First-principles data

ZnO; hybrid DFT (HSE06); calculated least direct gap: 2.49 eV [observed: band gap = 3.2 eV (wurtzite)]